{"formula": "N-decorated O vacancy near the interface of amorphous HfO₂ on amorphous In₃GaZn₂O₈", "case": "6.4 Å deep in a-In₃GaZn₂O₈, measured from interface 1", "xc": "TASK", "remark": "one site in one model; shallow levels aren't counted; the defect moves or rebonds away from this site; includes a wider rearrangement of the stack; a more oxidized form may be more stable; its depth differs with its charge", "stable charge with the Fermi level at the VBM of amorphous In3GaZn2O8 [e]": 5}